| compound | space group | case | functional | D(E) averaged from about 0.4 eV below to about 0.4 eV above EF [states/eV per atom] |
|---|---|---|---|---|
| BiTi4Sb3 | R3 | - | DFT (LDA) | 0.679 |
| Ru2BaAsP | I4mm | Pb incorporated on the As sublattice (Pb_{As}), 1 in 5 | DFT (r2SCAN) | 0.381 |